According to transition-state theory on rev-vdW-DF2//r²SCAN+rVV10 (no better than guessing on published processes), the initial uptake of methoxo(methyl)bis(methylcyclopentadienyl)hafnium after the inhibitor butylphosphonic acid (100 Pa; a full layer wherever it stays) on pair of bare Cu(111) and, as its reference, amorphous HfO2 with 6.7 OH/nm² (10 Pa precursor partial pressure) (remark: this method missed its lab check on sticking probabilities; first steps on ideal surfaces, not a film's selectivity; one patch of a glass that a learned potential made; the limits are for a further step that takes 1 s or no time; this approach missed its lab check on selectivity; uptake on Cu(111) is rough; uptake on HfO2 is rough) has a lower bound on log10(r_uptake on Cu(111) / r_uptake on HfO2) at 150 °C of -35.1, a lower bound on log10(r_uptake on Cu(111) / r_uptake on HfO2) at 250 °C of -30.8, a lower bound on log10(r_uptake on Cu(111) / r_uptake on HfO2) at 350 °C of -27.9, an upper limit of the log10 uptake-rate ratio Cu(111)/HfO2 at 150 °C of -27.7, an upper limit of the log10 uptake-rate ratio Cu(111)/HfO2 at 250 °C of -22.3 and an upper limit of the log10 uptake-rate ratio Cu(111)/HfO2 at 350 °C of -18.7.